- reaction Rh(cod)(Cp)* → Rh(cod)* + (Cp)* on Rh(211) precovered with 7.9 O per nm², 1.78 nm² cell, cod: 1,5-cyclooctadiene: r²SCAN+rVV10//rev-vdW-DF2 (remark: the same calculation in rev-vdW-DF2 missed its lab check on clean surfaces' barriers; the layer rearranges into a higher form than its reference, and a lower one may exist; the slab's lower magnetic state isn't used) energy of the activated complex relative to the reactant in the gas phase -1.51 eV, ΔE_TS relative to the clean surface (gas-phase reference for both) 1.94 eV